Compound & Space group & Theory & Volume [Å³ per atom] \\
\hline
AgCu2PSe4 & Pmn2_1, orthorhombic & r2SCAN meta-GGA & 21.8 \\
ZnBeO2 & P4_12_12, tetragonal & r2SCAN meta-GGA & 9.3 \\
IrSCl & P63mc & vdW-DF-cx & 19.6 \\
Zn(OH)2·H2O & P1 & r2SCAN meta-GGA & 9.6 \\